First-principles data

InGaZnO<sub>4</sub> in the amorphous phase, In atom (bonded to 5 O and 1 H; to 6 O without the defect; 2.14 Å from the defect) at an O vacancy holding two H (charge +2; as one H on metal and a hydroxyl; the missing O was bonded to 2 In and 1 Ga; nearest metals Ga at 1.8 Å, In at 2.1 Å, In at 3.0 Å, Ga at 3.7 Å and Ga at 3.7 Å) by HSE06 on r²SCAN geometries (remark: such values missed their lab check, which had only other elements; a learned potential made the glass) -> quadrupole coupling C_Q of ¹¹⁵In -325 MHz